At the r2SCAN+rVV10 level, rhombohedral HgBHS (space group No. 160) shows a quadrupole coupling size (H) of 0.128 MHz, a highest NQR line (H) of 0.096 MHz, a field gradient Vzz (S) of -12.8 ×10²¹ V/m², a field gradient's asymmetry (S) of 0.00, a quadrupole coupling size (S) of 21.5 MHz and a highest NQR line (S) of 10.7 MHz.
At the r2SCAN+rVV10 level, RbTlSr2I6 (space group R3) shows an energy of formation of -1.62 eV per atom.
At the r2SCAN level, tetragonal Sr2Pd3CuGe4 (space group No. 115) shows a plasma frequency of 4.87 eV, a rms Fermi velocity of 6.39 ×10⁵ m/s, a resistivity times mean free path of 13.9 ×10⁻¹⁶ Ω m², a lowest plasma frequency of 3.23 eV, a highest plasma frequency of 5.51 eV and a resistivity times mean free path along best axis of 10.6 ×10⁻¹⁶ Ω m².
At the r2SCAN+U level, La2FeInO6 (space group P21/c) shows a mean spins with what they induce (Fe) of 5 μB.
According to r2SCAN+rVV10, trigonal RbLi2ScSb2 (space group No. 164) has a quadrupole coupling size (Li) of 0.131 MHz, a highest NQR line (Li) of 0.065 MHz, a field gradient Vzz (Sc) of 0.113 ×10²¹ V/m², a field gradient's asymmetry (Sc) of 0.00, a quadrupole coupling size (Sc) of 0.603 MHz and a highest NQR line (Sc) of 0.129 MHz.
At the HSE06 level, rhombohedral Mg3Ni3PtO8 (space group No. 166) shows a calculated band gap of 4.15 eV.
According to r2SCAN, tetragonal ordered Mg0.2Zn0.8Pt (space group No. 123) has a mean Bader charge (Mg) of 1.62 e, a mean Bader charge (Pt) of -0.86 e and a mean Bader charge (Zn) of 0.67 e.
According to r2SCAN, cubic Y4IrAl12 (space group No. 229) has an absorption of a small sphere in water (400 to 700 nm) of 13 μm²/μm³ and an absorption of a small sphere in water (700 to 1350 nm) of 4.6 μm²/μm³.
According to r2SCAN, orthorhombic SrLaNi2Sn4 (space group No. 38) has a states at the Fermi level of 0.44 per eV per atom.
According to r2SCAN+rVV10, RbIBr3 (space group Pmmn) has a volume of 36.4 Å³ per atom.
According to r2SCAN, cubic LuCu6O8Br (space group No. 225) has an electrons per atom (filled shells, Br 4p) of 5.7, a band centre from the Fermi level (filled shells, Br 4p) of -2.39 eV, an electrons per atom (filled shells, O 2p) of 5.0 and a band centre from the Fermi level (filled shells, O 2p) of -4.14 eV.
At the r2SCAN shifted to the HSE06 gap level, RbK2ZnH5 (space group I4/mcm) shows an onset of direct absorption at 1 per μm of 4.56 eV, a calculated onset above band gap of 0.06 eV, an onset of direct absorption at 10 per μm of 5.50 eV, a direct absorption at 589 nm of 0.00 per μm and an efficiency of an ideal solar cell 0.5 μm thick by direct absorption of 0.0 %.
According to r2SCAN+rVV10, orthorhombic La2InSe (space group No. 63) (remark: metallic, and in good metals electrons carry most of the heat) has a bulk over shear modulus of 2.17, a longitudinal sound speed of 3.92 km/s, a transverse sound speed of 2.09 km/s, a mean sound speed of 2.34 km/s, a Debye temperature of 223 K and a minimum lattice thermal conductivity of 0.46 W/(m K).
At the HSE06 level, Tl2ZnGeS4 (space group I-42m) shows a calculated band gap of 1.24 eV.
At the r2SCAN level, ScZrZn2 (space group P4/mmm) (remark: metallic, and in good metals electrons carry most of the heat) shows an electronic thermal conductivity by Wiedemann Franz at 300 K of 17 W/(m K), a bulk over shear modulus of 1.97, a longitudinal sound speed of 5.17 km/s, a transverse sound speed of 2.85 km/s, a mean sound speed of 3.17 km/s, a Debye temperature of 358 K and a minimum lattice thermal conductivity of 0.87 W/(m K).
At the HSE06 level, MnSnO3 (space group Pnma) shows a calculated band gap of 2.48 eV.